Relaxed structures from a DFT study of Ce on Al's site in Al7BN8 (Cm)

They can include metastable forms and reference structures, such as a clean host or a free molecule. Learned potentials proposed many of the starting structures, and made any amorphous part.

A periodic cell (Al41B6CeN48, charge -3), relaxed in r2SCAN with forces of up to 0.35 eV/Å left:
96
Lattice="9.7657 0 0.0055 4.8829 -9.1373 0.0027 -0.0177 0 -10.5579" pbc="T T T"
Al 4.89 -6.114 -10.552
N 8.054 -3.037 -10.544
N 5.522 -4.605 -9.659
Al 2.564 -1.663 -9.746
N 5.604 -1.608 -9.655
N 10.431 -1.477 -9.667
N 5.102 -7.671 -9.597
N 10.331 -7.62 -9.632
Al 12.279 -7.602 -9.632
Al 2.493 -4.614 -9.638
Al 7.464 -4.609 -9.633
N 10.402 -4.562 -9.639
Al 7.435 -1.567 -9.639
Ce 7.414 -7.723 -9.532
N 3.164 -1.809 -8.051
Al 5.001 -4.566 -7.874
Al 9.759 -4.603 -7.891
Al 4.956 -1.564 -7.917
Al 9.927 -1.514 -7.861
Al 4.835 -7.574 -7.799
Al 9.829 -7.569 -7.792
N 3.07 -4.797 -7.795
N 8.002 -1.52 -7.833
N 12.728 -7.485 -7.738
N 7.887 -4.194 -7.745
N 8.004 -7.868 -7.329
Al 7.508 -5.984 -7.098
Al 12.235 -9.136 -6.968
N 5.606 -6.093 -7.028
N 10.63 -6.067 -6.977
B 12.235 -6.099 -6.991
Al 2.518 -3.144 -7.037
N 10.438 -3.066 -7.017
N 5.726 -3.017 -7.015
B 7.365 -2.955 -6.994
N 5.523 -0.039 -7.006
N 5.724 -9.076 -6.933
B 7.236 -8.826 -6.609
N 7.869 -2.932 -5.483
N 12.813 -6.103 -5.397
Al 9.734 -9.133 -5.289
Al 4.945 -6.076 -5.297
Al 9.894 -6.062 -5.255
N 8.022 -6.006 -5.262
Al 9.761 -3.063 -5.3
N 3.147 -3.044 -5.292
Al 5.016 -3.018 -5.283
N 12.88 -9.118 -5.237
Al 0.088 0 -5.206
N 2.927 -0.021 -5.236
N 5.503 -7.578 -4.351
N 10.37 -7.629 -4.383
Al 12.249 -7.62 -4.374
Al 2.56 -4.552 -4.4
N 5.53 -4.567 -4.388
Al 7.414 -4.462 -4.448
N 10.479 -4.542 -4.407
N 10.35 -1.567 -4.361
N 5.486 -1.483 -4.359
Al 7.386 -7.496 -4.325
Al 2.461 -1.611 -4.333
Al 7.373 -1.483 -4.344
N 8.139 -4.102 -2.866
Al 4.909 -7.664 -2.585
N 7.941 -7.573 -2.562
Al 9.827 -7.588 -2.59
Al 5.036 -4.589 -2.59
N 3.101 -4.475 -2.571
Al 9.864 -4.512 -2.641
Al 9.801 -1.58 -2.587
Al 4.935 -1.538 -2.576
N 12.782 -7.715 -2.545
N 3.036 -1.707 -2.549
N 7.898 -1.284 -2.51
N 10.607 -9.12 -1.791
B 12.211 -9.125 -1.773
N 10.42 -6.06 -1.765
N 0.614 -0.059 -1.751
N 5.632 -6.177 -1.726
Al 12.252 -6.071 -1.739
B 2.51 -3.079 -1.746
N 10.663 -3.052 -1.735
N 5.574 -3.049 -1.728
Al 7.42 -2.959 -1.721
Al 2.474 -0.005 -1.695
B 7.148 -6.744 -1.358
N 7.947 -5.919 -0.393
N 3.043 -3.169 -0.211
N 7.812 -0.011 -0.157
N 3.35 -0.303 -0.128
Al 9.765 -6.05 -0.011
N 12.813 -6.092 0.001
Al 4.941 -3.083 -0.004
Al 9.932 -3.047 0
Al 5.157 -0.078 -0.017
Al 9.692 -0.031 -0.038

A periodic cell (Al41B6CeN48, charge -3, atomic moments summing to 2.3 μB), relaxed in r2SCAN with forces of up to 0.45 eV/Å left:
96
Lattice="9.7657 0 0.0055 4.8829 -9.1373 0.0027 -0.0177 0 -10.5579" pbc="T T T"
Al 4.907 -6.108 -10.524
N 8.051 -3.04 -10.537
Al 2.559 -1.677 -9.769
N 10.386 -7.629 -9.672
Al 2.5 -4.618 -9.651
N 5.481 -4.569 -9.655
N 5.623 -1.596 -9.666
N 10.434 -1.485 -9.666
N 5.137 -7.664 -9.593
Al 12.297 -7.607 -9.646
Al 7.4 -4.593 -9.646
N 10.409 -4.567 -9.646
Al 7.449 -1.56 -9.644
Ce 7.518 -7.739 -9.506
N 3.192 -1.856 -8.095
Al 4.962 -4.565 -7.87
Al 9.801 -4.592 -7.891
Al 4.969 -1.573 -7.933
Al 9.941 -1.499 -7.858
Al 4.843 -7.562 -7.8
Al 9.837 -7.601 -7.821
N 3.044 -4.809 -7.8
N 7.919 -4.291 -7.766
N 8.007 -1.556 -7.83
N 12.725 -7.498 -7.746
N 8.023 -7.749 -7.249
Al 2.52 -3.147 -7.051
N 5.538 -6.069 -6.98
N 10.609 -6.079 -6.991
B 12.214 -6.112 -7.001
Al 7.405 -5.989 -6.998
N 10.443 -3.057 -7.017
N 5.744 -3.038 -7.026
B 7.375 -2.999 -7.006
N 5.522 -0.056 -7.007
Al 7.354 -0.016 -6.975
N 5.714 -9.056 -6.929
B 7.215 -8.721 -6.552
N 7.871 -2.956 -5.492
N 12.78 -6.112 -5.388
Al 9.725 -9.134 -5.291
Al 4.901 -6.075 -5.263
Al 9.873 -6.071 -5.262
N 3.149 -3.055 -5.311
Al 9.76 -3.064 -5.303
Al 5.019 -3.024 -5.292
Al 4.964 -9.126 -5.207
N 12.872 -9.122 -5.237
N 8.002 -5.987 -5.201
N 2.937 -0.016 -5.194
N 10.353 -7.63 -4.373
Al 12.234 -7.628 -4.369
Al 2.546 -4.555 -4.408
N 5.514 -4.563 -4.369
Al 7.398 -4.452 -4.417
N 10.467 -4.543 -4.415
Al 2.46 -1.62 -4.365
N 10.345 -1.564 -4.365
N 5.497 -1.492 -4.369
Al 7.379 -1.491 -4.353
N 5.486 -7.574 -4.332
Al 7.368 -7.501 -4.316
N 8.13 -4.102 -2.842
Al 4.914 -7.661 -2.573
Al 9.822 -7.587 -2.581
Al 5.024 -4.579 -2.579
N 3.094 -4.484 -2.579
Al 9.86 -4.505 -2.647
N 3.045 -1.737 -2.59
Al 9.811 -1.565 -2.585
Al 4.947 -1.543 -2.592
N 12.789 -7.714 -2.54
N 7.912 -7.555 -2.511
N 7.912 -1.28 -2.513
N 10.614 -9.124 -1.802
B 12.225 -9.122 -1.771
N 10.415 -6.054 -1.771
B 2.507 -3.097 -1.758
N 5.662 -6.17 -1.71
Al 12.248 -6.075 -1.739
N 5.574 -3.044 -1.724
N 10.659 -3.046 -1.742
Al 7.42 -2.944 -1.711
Al 2.505 -0.091 -1.749
N 0.652 -0.043 -1.738
B 7.18 -6.602 -1.433
N 7.944 -5.887 -0.385
N 3.032 -3.18 -0.236
N 3.35 -0.352 -0.183
N 7.845 -0.014 -0.166
Al 9.781 -6.061 -0.01
N 12.833 -6.093 -0.01
Al 4.919 -3.055 -0.006
Al 9.929 -3.052 0
Al 5.152 -0.081 -0.031
Al 9.722 -0.024 -0.022

A periodic cell (Al41B6CeN48, atomic moments summing to 0.9 μB), relaxed in r2SCAN with forces of up to 0.31 eV/Å left:
96
Lattice="9.7657 0 0.0055 4.8829 -9.1373 0.0027 -0.0177 0 -10.5579" pbc="T T T"
N 8.047 -3.016 -10.545
Al 9.909 -3.036 -10.548
Al 2.551 -1.667 -9.765
Al 2.484 -4.609 -9.654
Al 7.384 -4.499 -9.667
N 5.596 -1.596 -9.664
N 10.427 -1.459 -9.667
Ce 7.387 -7.739 -9.556
N 5.113 -7.641 -9.627
N 10.285 -7.608 -9.621
Al 12.27 -7.595 -9.649
N 5.491 -4.56 -9.647
N 10.386 -4.571 -9.63
Al 7.426 -1.558 -9.639
N 3.175 -1.784 -8.068
Al 4.954 -4.575 -7.868
Al 9.854 -4.545 -7.861
Al 4.979 -1.596 -7.922
Al 9.955 -1.497 -7.86
Al 4.817 -7.559 -7.818
Al 9.925 -7.637 -7.765
N 12.703 -7.517 -7.759
N 3.038 -4.803 -7.806
N 7.945 -4.429 -7.804
N 8.009 -1.629 -7.808
N 8.04 -7.705 -7.389
N 5.768 -9.029 -6.971
N 5.55 -6.088 -6.997
N 10.586 -6.066 -6.987
B 12.206 -6.099 -6.994
Al 2.532 -3.127 -7.05
N 5.768 -3.072 -7.024
B 7.373 -3.05 -6.996
N 10.454 -3.037 -7.001
N 5.536 -0.084 -6.998
Al 7.369 -0.054 -6.973
Al 7.39 -5.997 -6.893
B 7.272 -8.734 -6.649
N 12.756 -6.101 -5.399
N 7.884 -3.03 -5.412
N 7.836 -9.114 -5.288
N 12.905 -9.131 -5.254
Al 4.883 -6.078 -5.27
N 3.149 -3.056 -5.315
Al 5.021 -3.038 -5.29
Al 9.777 -3.041 -5.296
Al 4.878 -0.007 -5.284
Al 4.998 -9.119 -5.22
Al 9.884 -6.073 -5.241
N 8.011 -6.035 -5.176
N 10.376 -7.638 -4.378
Al 12.26 -7.64 -4.373
N 5.499 -4.576 -4.37
Al 2.509 -4.539 -4.407
Al 7.371 -4.541 -4.351
N 10.398 -4.526 -4.369
Al 2.478 -1.601 -4.403
N 5.504 -1.501 -4.376
Al 7.385 -1.486 -4.375
N 10.374 -1.544 -4.37
N 5.507 -7.568 -4.341
Al 7.381 -7.517 -4.275
Al 4.975 -7.614 -2.566
Al 9.848 -7.608 -2.59
N 7.924 -4.642 -2.552
Al 9.838 -4.572 -2.6
N 3.053 -4.473 -2.581
Al 4.964 -4.55 -2.594
N 3.043 -1.714 -2.609
Al 4.953 -1.549 -2.605
Al 9.859 -1.518 -2.587
N 12.827 -7.745 -2.537
N 7.94 -7.494 -2.479
N 7.946 -1.39 -2.542
N 10.435 -6.09 -1.756
Al 12.261 -6.096 -1.752
B 2.48 -3.113 -1.776
N 10.598 -3.057 -1.754
Al 2.537 -0.081 -1.788
N 5.741 -0.006 -1.806
B 7.341 -0.012 -1.77
N 5.572 -9.136 -1.709
N 5.704 -6.073 -1.716
B 7.374 -5.996 -1.709
N 5.564 -3.042 -1.731
Al 7.404 -3.019 -1.703
N 7.947 -5.907 -0.252
N 3.005 -3.162 -0.244
N 3.32 -0.287 -0.164
N 7.808 -0.015 -0.163
Al 4.907 -6.062 0.003
N 12.813 -6.087 -0.013
Al 9.815 -6.05 -0.03
Al 4.902 -3.053 -0.018
Al 5.152 -0.076 -0.032
Al 9.678 -0.027 -0.036

A periodic cell (Al41B6CeN48, atomic moments summing to 0.9 μB), relaxed in r2SCAN with forces of up to 0.22 eV/Å left:
96
Lattice="9.7657 0 0.0055 4.8829 -9.1373 0.0027 -0.0177 0 -10.5579" pbc="T T T"
Al 5.071 -0.007 -10.552
Al 4.861 -3.017 -10.546
N 8.014 -2.966 -10.518
Al 9.888 -3.009 -10.529
Al 7.394 -4.515 -9.739
N 10.429 -4.53 -9.657
Al 2.485 -1.524 -9.666
N 5.082 -7.61 -9.62
Ce 7.381 -7.548 -9.573
N 10.297 -7.544 -9.61
Al 12.268 -7.542 -9.626
Al 2.497 -4.559 -9.638
N 5.494 -4.53 -9.643
N 5.492 -1.546 -9.595
Al 7.339 -1.534 -9.607
N 10.354 -1.447 -9.624
N 8.058 -5.015 -8.124
Al 9.828 -4.632 -7.914
Al 4.899 -1.466 -7.853
Al 4.835 -7.579 -7.804
Al 9.879 -7.602 -7.76
N 3.073 -4.673 -7.792
Al 5.007 -4.557 -7.85
Al 9.848 -1.512 -7.835
N 3.006 -1.411 -7.789
N 12.722 -7.451 -7.736
N 7.889 -1.6 -7.725
N 8.03 -7.853 -7.414
N 5.682 -9.108 -6.99
N 5.546 -6.089 -6.981
N 10.627 -6.06 -6.968
Al 2.463 -3.06 -6.995
N 10.37 -3.073 -7.025
N 5.727 -2.964 -6.974
B 7.367 -9.13 -6.871
Al 12.241 -9.065 -6.916
Al 7.401 -6.166 -6.908
B 12.205 -6.07 -6.946
N 5.547 -0.016 -6.946
B 7.193 -2.612 -6.779
N 12.751 -6.064 -5.365
N 7.822 -2.938 -5.424
Al 4.875 -6.066 -5.26
N 3.1 -3.032 -5.271
Al 9.745 -3.017 -5.301
N 2.947 -0.043 -5.283
Al 5.005 -9.105 -5.23
Al 9.726 -9.118 -5.24
N 12.894 -9.092 -5.21
Al 9.878 -6.052 -5.24
N 8.004 -6.028 -5.195
Al 4.956 -3.006 -5.224
N 10.367 -7.61 -4.358
N 5.469 -4.55 -4.363
Al 2.479 -4.515 -4.366
Al 7.334 -4.525 -4.398
N 10.366 -4.494 -4.369
N 10.339 -1.535 -4.35
N 5.494 -7.557 -4.341
Al 7.373 -7.558 -4.341
Al 12.248 -7.602 -4.334
Al 2.45 -1.578 -4.34
N 5.485 -1.475 -4.329
Al 7.357 -1.413 -4.299
Al 4.961 -7.588 -2.562
Al 9.82 -7.572 -2.582
N 7.903 -4.573 -2.618
Al 4.951 -4.517 -2.575
Al 9.813 -4.53 -2.599
Al 4.923 -1.508 -2.558
Al 9.833 -1.484 -2.564
N 12.808 -7.713 -2.501
N 7.912 -7.469 -2.526
N 3.038 -4.413 -2.535
N 3.012 -1.677 -2.544
N 7.922 -1.349 -2.495
N 10.591 -9.103 -1.761
N 10.433 -6.052 -1.778
B 7.372 -5.98 -1.779
N 5.536 -9.107 -1.689
B 12.196 -9.11 -1.721
Al 12.252 -6.053 -1.731
N 5.693 -6.045 -1.727
B 2.453 -3.034 -1.727
N 5.54 -3.008 -1.7
Al 7.382 -2.994 -1.694
N 10.58 -3.016 -1.731
Al 2.503 -0.018 -1.743
N 7.98 -5.82 -0.395
N 12.652 -9.131 -0.11
N 2.992 -3.056 -0.13
N 3.264 -0.2 -0.109
Al 14.538 -9.133 -0.002
Al 4.891 -6.035 0.002
Al 9.826 -5.991 -0.047
N 12.81 -6.037 0.001

A periodic cell (Al104B15CeN120, charge +1), relaxed in r2SCAN:
240
Lattice="9.7746 -9.1373 5.2844 -9.7746 -9.1373 -5.2844 4.8652 -9.1373 -10.5552" pbc="T T T"
Al 0.049 -22.864 -13.139
Al 0.07 -19.815 -13.126
N -1.849 -19.707 -13.077
Al -4.926 -16.745 -13.088
Al 0.143 -16.787 -13.031
N -1.747 -17.029 -12.729
N 0.813 -21.344 -12.286
N 0.873 -15.253 -12.256
N -4.22 -15.245 -12.269
B -2.4 -18.323 -12.158
N 0.684 -18.333 -12.236
Al -2.373 -15.321 -12.175
N 2.972 -21.325 -10.675
N 2.979 -15.235 -10.662
N -1.956 -12.116 -10.695
N -1.924 -18.338 -10.575
Al 4.869 -15.232 -10.55
Al -0.028 -12.188 -10.585
N 3.061 -24.341 -10.55
Al 0.112 -21.329 -10.531
Al -0.02 -18.302 -10.53
N 3.134 -18.283 -10.521
Al -4.905 -15.234 -10.547
N -1.757 -15.204 -10.471
Al 0.123 -15.229 -10.519
N 3.103 -12.186 -10.547
N 0.573 -10.696 -9.651
Al 2.454 -10.704 -9.652
N 5.225 -25.909 -9.628
Al 2.467 -22.862 -9.634
N 5.507 -22.829 -9.645
N 0.609 -19.793 -9.622
Al 2.481 -19.774 -9.645
N 5.48 -19.83 -9.628
N 0.596 -16.787 -9.634
Al 2.48 -16.793 -9.644
N -4.279 -16.728 -9.633
Al -2.396 -16.732 -9.608
N 5.485 -16.729 -9.632
N -4.295 -13.724 -9.638
Al -2.426 -13.719 -9.624
N 0.585 -13.667 -9.642
Al 2.476 -13.675 -9.648
N 5.479 -13.73 -9.637
N 5.489 -10.628 -9.644
N 8.097 -23.407 -8.178
Al 4.997 -22.855 -7.856
Al 0.064 -19.817 -7.851
Al 4.911 -19.746 -7.87
Al 0.06 -16.742 -7.854
Al 4.934 -16.747 -7.861
Al 9.826 -16.746 -7.86
Al -4.831 -13.697 -7.852
Al 0.055 -13.71 -7.861
Al 4.94 -13.688 -7.861
Al -4.836 -10.672 -7.86
Al 0.06 -10.652 -7.862
Al 4.946 -10.665 -7.859
N 3.064 -22.961 -7.799
Al 9.824 -19.835 -7.842
N 3.021 -19.674 -7.8
N 3.021 -16.879 -7.804
N -1.857 -16.627 -7.779
N 7.913 -16.614 -7.806
N -1.862 -13.812 -7.798
N 7.907 -13.84 -7.798
N 3.023 -13.576 -7.81
N -6.747 -10.816 -7.842
N 3.021 -10.775 -7.816
N -1.853 -10.528 -7.786
N 2.972 -7.481 -7.767
N 7.869 -19.909 -7.728
N 10.36 -21.394 -7.031
N 0.658 -21.325 -6.992
Al 2.492 -21.326 -6.989
N 5.721 -21.259 -6.978
N 0.807 -18.277 -7.014
B 2.434 -18.272 -6.999
N 5.525 -18.258 -6.994
N 10.554 -18.292 -7.017
Al 7.36 -18.195 -6.958
N -4.074 -15.229 -7.019
B -2.445 -15.234 -6.99
N 0.643 -15.224 -7.004
Al 2.483 -15.226 -6.999
N 5.696 -15.222 -7.021
B 7.328 -15.215 -7.001
N 10.404 -15.239 -6.995
B -7.327 -12.204 -7.015
N -4.24 -12.179 -6.998
Al -2.4 -12.177 -6.974
N 0.81 -12.179 -7.024
B 2.441 -12.176 -7.008
N 5.531 -12.178 -7.001
Al 7.372 -12.201 -6.973
N -4.053 -9.132 -7.04
B -2.433 -9.127 -7.007
N 0.634 -9.144 -6.989
Al 2.469 -9.148 -6.971
N 5.698 -9.134 -7.003
B 7.184 -20.906 -6.768
N 2.965 -18.278 -5.412
N 12.689 -18.297 -5.412
N -1.918 -15.229 -5.402
N 7.863 -15.227 -5.401
N -6.791 -12.227 -5.416
N 2.969 -12.17 -5.43
N -6.553 -9.302 -5.365
N -1.939 -9.13 -5.388
N 2.972 -6.093 -5.392
N 3.116 -21.327 -5.261
Al 0.109 -18.275 -5.259
Al 4.86 -18.263 -5.278
Al 9.89 -18.267 -5.251
Al 14.57 -18.305 -5.295
Al -0.02 -15.227 -5.288
N 3.126 -15.228 -5.28
Al 5.003 -15.224 -5.267
Al 9.765 -15.232 -5.272
Al -4.892 -12.195 -5.278
N -1.752 -12.185 -5.259
Al 0.121 -12.18 -5.268
Al 4.869 -12.184 -5.287
Al -4.69 -9.188 -5.286
Al -0.026 -9.135 -5.273
N 3.129 -9.137 -5.255
Al 0.118 -6.1 -5.255
Al 4.97 -21.312 -5.218
N 8.008 -18.255 -5.244
N 8.012 -12.194 -5.249
Al 5.008 -9.145 -5.243
N 0.599 -19.819 -4.357
Al 2.474 -19.832 -4.384
N 5.485 -19.759 -4.351
Al -2.399 -16.786 -4.369
N 5.497 -16.772 -4.372
Al 7.376 -16.761 -4.357
N 0.598 -16.725 -4.369
Al 2.479 -16.718 -4.396
N 10.384 -16.728 -4.352
Al 12.275 -16.719 -4.363
N -4.275 -13.688 -4.36
Al -2.395 -13.675 -4.371
N 0.603 -13.729 -4.378
Al 2.481 -13.722 -4.423
N 5.502 -13.678 -4.379
Al 7.378 -13.682 -4.366
Al -7.268 -10.704 -4.381
Al -2.375 -10.707 -4.352
N 0.604 -10.634 -4.362
Al 2.488 -10.627 -4.372
Al 2.487 -7.652 -4.362
Al -2.42 -7.58 -4.357
N 0.608 -7.644 -4.358
N 0.595 -4.547 -4.358
Al 2.476 -4.542 -4.366
Al 7.361 -19.705 -4.31
N 10.37 -13.734 -4.343
N -4.248 -10.711 -4.346
N 5.478 -10.699 -4.349
Al 7.359 -10.738 -4.317
N -4.379 -7.582 -4.342
Ce -7.183 -7.542 -4.249
Al -4.774 -4.686 -2.661
Al 0.065 -16.762 -2.59
Al 9.852 -16.761 -2.576
Al 4.953 -16.741 -2.6
N 3.037 -16.642 -2.568
N 3.039 -13.786 -2.618
Al 0.071 -13.691 -2.599
Al 4.961 -13.706 -2.61
Al 9.833 -13.691 -2.57
Al 0.084 -10.681 -2.58
Al 4.945 -10.648 -2.575
Al 0.07 -7.612 -2.582
Al 4.951 -7.63 -2.571
Al 0.074 -4.587 -2.574
N -1.857 -16.886 -2.522
N 7.934 -16.879 -2.519
N -1.844 -13.585 -2.53
N 7.926 -13.578 -2.518
N -1.827 -10.806 -2.517
N 7.92 -10.8 -2.494
N 3.03 -10.525 -2.523
N 3.035 -7.747 -2.518
N -1.852 -7.513 -2.523
N -1.833 -4.708 -2.519
N 3.028 -4.456 -2.526
Al 2.498 -18.309 -1.767
N 0.813 -15.224 -1.753
B 2.485 -15.171 -1.82
N 5.571 -15.229 -1.767
N 0.655 -18.275 -1.715
Al -2.403 -15.229 -1.724
Al 7.403 -15.229 -1.715
N 10.584 -15.219 -1.724
B 12.208 -15.235 -1.697
B -2.424 -12.2 -1.72
N 0.67 -12.192 -1.715
Al 2.511 -12.176 -1.721
N 5.706 -12.181 -1.742
B 7.343 -12.179 -1.712
Al -2.351 -9.173 -1.691
N 0.821 -9.143 -1.735
B 2.45 -9.142 -1.724
N 5.537 -9.141 -1.708
Al 7.378 -9.145 -1.69
B -2.407 -6.105 -1.693
N 0.656 -6.102 -1.715
Al 2.495 -6.102 -1.703
Al -2.413 -3.075 -1.717
N 0.819 -3.051 -1.738
N 3.067 -15.063 -0.39
Al 4.951 -15.158 -0.056
N 7.879 -12.172 -0.12
N 2.975 -9.14 -0.107
Al 0.041 -15.195 -0.018
N 8.013 -15.247 0.024
Al 0 -12.186 -0.005
N 3.154 -12.15 0.022
Al 5.038 -12.176 0.016
Al 9.769 -12.178 0.004
Al 0.139 -9.137 0.023
Al 4.874 -9.137 0.007
N 8.01 -9.141 0.034
N 3.137 -6.103 0.02
Al 5.013 -6.096 0.025
Al 0.12 -3.05 0.015
Al 2.526 -13.682 0.807
N 5.591 -13.709 0.873
Al 7.436 -13.728 0.905
Al 2.484 -10.688 0.918
N 5.481 -10.632 0.936
Al 7.372 -10.63 0.92
Al 2.496 -7.583 0.91
N 5.497 -7.643 0.921
Al 2.493 -4.621 0.912
Al 9.832 -10.658 2.703
N 7.908 -10.553 2.764
B 7.32 -9.154 3.56
